At the TASK level, an O vacancy decorated with NH near the interface of amorphous La2O3 on amorphous SiO2 (0.5 angstroms inside the La2O3 (amorphous) from interface 1) (remark: one site in one model; the passivant doesn't stay bonded at the defect; includes a wider rearrangement of the stack; its depth differs with its charge; the same calculation in HSE06 missed its lab check) shows an Et − Ev (0/-2), a-La2O3 of 3.59 eV.